Computed values

At the HISS level, a complex of a carbon vacancy defect and fluorine on the carbon site in 4H-silicon carbide (kk configuration on C sites, total magnetic moment 0 μ_B for q = +3 and 1 μ_B for q = +2, metastable configuration for q = +3) (remark: such barriers missed their lab check, and real ones can be far lower) shows a nonradiative electron capture barrier in the Marcus approximation, charge state +3 before capture of 1.30 eV, a hole capture barrier Eb (classical, CCD, initial charge state q = +2) of 0.21 eV and a Marcus barrier height for hole trapping at the defect with charge +2 of 0.15 eV.

At the r²SCAN level, silicon on the yttrium site in bixbyite yttria (6-coordinate Y site, mean Y–O bond length 2.28 Å, spin-only moments 1 μB (charge 0) and 0 μB (charge -1), charge 0 in a higher-lying local minimum) (remark: it has rearranged away from the named sites; one charge is never the lowest (negative U); the host also self-traps holes; such barriers missed their lab check, and real ones can be far lower) shows a Marcus barrier height for hole trapping at the defect with charge -1 of 0.51 eV.

According to HSE, phosphorus on the oxygen site in beta-gallium(III) oxide (on O bonded to 4 Ga at 2.01 Å on average, magnetization 0 μB per cell at charge +5 and 1 μB per cell at charge +4) (remark: it has rearranged away from the named sites; the same atoms are lower as another defect; one charge is never the lowest (negative U); an unsure charge correction; the host also self-traps holes; from an extrapolated curve; such barriers missed their lab check, and real ones can be far lower) has a Marcus barrier height for hole trapping at the defect with charge +4 of 0.08 eV.

At the HSE level, antimony on the hafnium site in HZO (space group #7) (N↑ − N↓ equivalent to 1 μB at q = -2 and 0 μB at q = -3, higher-lying local minimum at q = -3) (remark: one charge is never the lowest (negative U); the same atoms are lower as another defect; from an extrapolated curve; such barriers missed their lab check, and real ones can be far lower) shows a nonradiative electron capture barrier in the Marcus approximation, charge state -2 before capture of 0.08 eV.

At the r²SCAN level, N on O's site in bixbyite In2O3 (space group Ia-3) (net spin 0 μB at charge +5 and 1 μB at charge +4) (remark: it has rearranged away from the named sites; an unsure charge correction; one charge would lose its carrier to a band; the same atoms are lower as another defect; the host also self-traps holes; from an extrapolated curve; such barriers missed their lab check, and real ones can be far lower) shows a Marcus barrier height for hole trapping at the defect with charge +4 of 0.67 eV.

According to DD-r²SCAN, a complex of a manganese interstitial and substitutional gallium in diamond cubic silicon (N↑ − N↓ equivalent to 5 μB at q = +1 and 4 μB at q = 0) (remark: such barriers missed their lab check, and real ones can be far lower) has a nonradiative electron capture barrier in the Marcus approximation, charge state +1 before capture of 0.29 eV, a hole capture barrier Eb (classical, CCD, initial charge state q = 0) of 1.43 eV and a Marcus barrier height for hole trapping at the defect with charge 0 of 1.65 eV.

At the DD-r²SCAN level, Ag on Ti's site in tetragonal SrTiO3 (space group I4/mcm) (net spin 2 μB at charge -1 and 1 μB at charge -2) (remark: depends on the cell's size; may include a distortion of the host itself; such barriers missed their lab check, and real ones can be far lower) shows a nonradiative electron capture barrier in the Marcus approximation, charge state -1 before capture of 0.20 eV, a hole capture barrier Eb (classical, CCD, initial charge state q = -2) of 0.20 eV and a Marcus barrier height for hole trapping at the defect with charge -2 of 0.15 eV.

According to DD-r²SCAN, a complex of a hydrogen interstitial and an oxygen vacancy defect in m-hafnia (on O bonded to 3 Hf at 2.08 Å on average, magnetization 0 μB per cell at charge +3 and 1 μB per cell at charge +2) (remark: one charge is never the lowest (negative U); the pair isn't bound at some charges; such barriers missed their lab check, and real ones can be far lower) has a nonradiative electron capture barrier in the Marcus approximation, charge state +3 before capture of 0.34 eV.

According to DD-r²SCAN, a complex of a nitrogen vacancy defect and oxygen on the nitrogen site in beta-silicon nitride (on N bonded to 3 Si at 1.73 Å on average and N bonded to 3 Si at 1.74 Å on average, magnetization 0 μB per cell at charge +2 and 1 μB per cell at charge +1, not the lowest-energy form at charge +2) (remark: one charge is never the lowest (negative U); the pair isn't bound at some charges; such barriers missed their lab check, and real ones can be far lower) has a nonradiative electron capture barrier in the Marcus approximation, charge state +2 before capture of 1.31 eV, a hole capture barrier Eb (classical, CCD, initial charge state q = +1) of 0.26 eV and a Marcus barrier height for hole trapping at the defect with charge +1 of 0.06 eV.

According to DD-r²SCAN, substitutional nitrogen in diamond (carbon) (N↑ − N↓ equivalent to 1 μB at q = 0 and 0 μB at q = -1) (remark: such barriers missed their lab check, and real ones can be far lower) has a nonradiative electron capture barrier in the Marcus approximation, charge state 0 before capture of 0.16 eV.

According to r²SCAN, Li on Ga's site next to O on N's site in wurtzite GaN (space group P63mc) (net spin 1 μB at charge 0 and 0 μB at charge -1) (remark: from an extrapolated curve; such barriers missed their lab check, and real ones can be far lower) has a nonradiative electron capture barrier in the Marcus approximation, charge state 0 before capture of 1.72 eV, a hole capture barrier Eb (classical, CCD, initial charge state q = -1) of 0.00 eV and a Marcus barrier height for hole trapping at the defect with charge -1 of 0.01 eV.

At the DD-r²SCAN level, S on Ge's site next to Sn on Ge's site in diamond-cubic Ge (space group Fd-3m) (net spin 0 μB at charge +2 and 1 μB at charge +1) (remark: such barriers missed their lab check, and real ones can be far lower) shows a nonradiative electron capture barrier in the Marcus approximation, charge state +2 before capture of 1.43 eV, a hole capture barrier Eb (classical, CCD, initial charge state q = +1) of 0.20 eV and a Marcus barrier height for hole trapping at the defect with charge +1 of 0.29 eV.